cubic tantalum in Im-3m, P replacing Ta at a ⟨100⟩ dislocation of edge character, Burgers vector ⟨100⟩, line along ⟨011⟩, glide plane (011), one defect per 9.3 Å of line by PBEsol → bulk value of the shortest P bond length 2.79 Å, Lowdin charge of P, bulk -0.19 e